Calculated properties

With DFT (LDA), we obtain for B2 PbTe (at 1.5 GPa) a density of states within about 0.2 eV of the Fermi level of 0.640 states/eV per atom and a mean Fermi velocity of 7.327 10⁵ m/s.

Calculations on AgHgF5 (Immm) with WC yield a density of states within about 0.2 eV of the Fermi level of 0.383 states/eV per atom.

Calculations on Ge3Si4C3 (R3m) (+4.5% axial strain in the [11-20] direction) with TPSS yield a density of states within about 0.2 eV of the Fermi level of 0.119 states/eV per atom.

With DFT-HSE06, we obtain for Mn2B (I4/mcm) a density of states within about 0.2 eV of the Fermi level of 0.462 states/eV per atom.

Calculations on HfNb2In (P4/mmm) with DFT (LDA) yield a density of states within about 0.2 eV of the Fermi level of 0.952 states/eV per atom.

With mBEEF, we obtain for ZnTaNi2 (P4/mmm) (on the lattice of MgTaNi2) a density of states within about 0.2 eV of the Fermi level of 0.685 states/eV per atom and a mean Fermi velocity of 3.532 10⁵ m/s.

Calculations on Zr4TaC5 (I4/m) with revTPSS yield a density of states within about 0.2 eV of the Fermi level of 0.203 states/eV per atom.

Calculations on NaSrSnBiO6 (F-43m) with DFT-PBEsol (remark: doubtful) yield a density of states within about 0.2 eV of the Fermi level of 0.271 states/eV per atom.

Calculations on Ta3VNi2 (Fmm2) with DFT-HSE06 yield a density of states within about 0.2 eV of the Fermi level of 0.756 states/eV per atom.

Calculations on In3GaAs3P (P4/mmm) with DFT (LDA) yield a density of states within about 0.2 eV of the Fermi level of 0.556 states/eV per atom.

Calculations on ZrTaI6 (P-31m) with DFT (LDA) (remark: doubtful: a missing or small moment may come from starting with too little spin, or none) yield a density of states within about 0.2 eV of the Fermi level of 0.813 states/eV per atom.

Calculations on BaLi2Ga (R-3m) with DFT-HSE06 yield a density of states within about 0.2 eV of the Fermi level of 0.571 states/eV per atom and a mean Fermi velocity of 4.774 10⁵ m/s.

With DFT-PBEsol, we obtain for MnCo2Al (Fm-3m) a density of states within about 0.2 eV of the Fermi level of 0.519 states/eV per atom, a mean Fermi velocity of 1.527 10⁵ m/s and a largest spin moment on one atom of 2.604 μB.

Calculations on Na2Hg2CaBi2 (R-3m) with PBEsol+D3(BJ) yield a density of states within about 0.2 eV of the Fermi level of 0.355 states/eV per atom.

Calculations on FeCo4Pd (P3m1) with SCAN+rVV10 yield a density of states within about 0.2 eV of the Fermi level of 0.669 states/eV per atom, a spin polarisation near the Fermi level of -58.74 % and a largest spin moment on one atom of 2.867 μB.

Calculations on HfMoWN3 (Imm2) with DFT-HSE06 yield a density of states within about 0.2 eV of the Fermi level of 0.380 states/eV per atom.

Calculations on Fe2PdMn6 (C2/m) with optB88-vdW (remark: not the ground state; doubtful) yield a density of states within about 0.2 eV of the Fermi level of 1.253 states/eV per atom, a spin polarisation near the Fermi level of 1.29 % and a largest spin moment on one atom of 1.908 μB.

Calculations on WRu4 (I4/m) (cell parameters taken from WAl4) with WC yield a density of states within about 0.2 eV of the Fermi level of 1.227 states/eV per atom.

With DFT-r2SCAN, we obtain for Hf2CAs (P63/mmc) (+2% biaxial strain parallel to (0001), zero out-of-plane strain) a density of states within about 0.2 eV of the Fermi level of 0.413 states/eV per atom, an energy relative to the unstrained cell of 15.33 meV/atom and a mean in-plane stress, positive in tension of 7.381 GPa.

With DFT-r2SCAN, we obtain for GeSi6C (Amm2) (uniaxial strain ∥ [001]: +1.5%, transverse dimensions constant) a density of states within about 0.2 eV of the Fermi level of 0.059 states/eV per atom, an energy relative to the unstrained cell of 2.179 meV/atom and a uniaxial stress, positive in tension of 2.659 GPa.

Calculations on Ta2NbGe2 (P4/mbm) with HLE17 yield a density of states within about 0.2 eV of the Fermi level of 0.661 states/eV per atom.

With DFT-PBEsol, we obtain for MoRuCo (Amm2) ((001) biaxial strain, ε = -1%) a density of states within about 0.2 eV of the Fermi level of 0.942 states/eV per atom, an energy relative to the unstrained cell of 4.526 meV/atom and a mean in-plane stress, positive in tension of -5.780 GPa.

With TPSS, we obtain for Ga2SiO (I-42d) a density of states within about 0.2 eV of the Fermi level of 0.056 states/eV per atom.

With DFT (LDA), we obtain for Ru2RhNi2Ga5 (R-3m) (uniaxial strain ∥ [0001]: +1%, transverse dimensions constant) a density of states within about 0.2 eV of the Fermi level of 0.412 states/eV per atom, an energy relative to the unstrained cell of 1.155 meV/atom and a uniaxial stress, positive in tension of 3.093 GPa.

With DFT-r2SCAN, we obtain for Mg5Zr4 (I4/mmm) ((110) biaxial strain, ε = -2%) a density of states within about 0.2 eV of the Fermi level of 0.635 states/eV per atom, an energy relative to the unstrained cell of 5.666 meV/atom and a mean in-plane stress, positive in tension of -1.939 GPa.

Calculations on TiMoTaC3 (P3m1) (at 8 GPa) with vdW-DF3-opt2 yield a density of states within about 0.2 eV of the Fermi level of 0.387 states/eV per atom.

Calculations on Nb2TiN3 (Immm) (-1.5% biaxial strain in the (100) plane) with DFT-PBEsol yield a density of states within about 0.2 eV of the Fermi level of 0.436 states/eV per atom, an energy relative to the unstrained cell of 8.991 meV/atom and a mean in-plane stress, positive in tension of -9.390 GPa.

Calculations on Sc3Co2Zn (P4/mmm) with DFT-r2SCAN (remark: not the ground state; doubtful) yield a density of states within about 0.2 eV of the Fermi level of 0.540 states/eV per atom, a shear modulus (Hill average) of 55.90 GPa, a Young's modulus (Hill average) of 143.1 GPa, an elastic constant C11 of 182.7 GPa, an elastic constant C12 of 74.34 GPa and an elastic constant C13 of 76.36 GPa.

Calculations on HgAsP (C2) with DFT (LDA) (remark: doubtful) yield a density of states within about 0.2 eV of the Fermi level of 0.307 states/eV per atom.

With DFT-HSE06, we obtain for ordered Hf1.5Ti0.5CrSi2 (Amm2) a density of states within about 0.2 eV of the Fermi level of 0.296 states/eV per atom.

With DFT-r2SCAN, we obtain for ScTaCoSi2 (C2/m) (cell parameters taken from ScZrCoSi2) a density of states within about 0.2 eV of the Fermi level of 0.637 states/eV per atom.

With DFT-PBEsol, we obtain for La2TiZnSb2O2 (P-4m2) a density of states within about 0.2 eV of the Fermi level of 0.610 states/eV per atom, a shear modulus (Hill average) of 37.55 GPa, a Young's modulus (Hill average) of 96.47 GPa, an elastic constant C11 of 142.2 GPa, an elastic constant C12 of 51.88 GPa and an elastic constant C13 of 54.07 GPa.